At the MACE-MPA-0 (machine-learned potential) level, orthorhombic Cu<sub>2</sub>W<sub>2</sub>NbTa<sub>3</sub> in Pmm2, #25 shows a bulk modulus of 210 GPa. According to SevenNet-l3i5 (machine-learned potential), cubic BiAuF<sub>6</sub> in Fm-3m, #225 has a volume of 20.9 Å³ per atom.